First-principles data

At the r2SCAN+U level, Fe₂CrO₅ (Cmcm, No. 63) shows an atomic volume of 11.1 A^3/atom.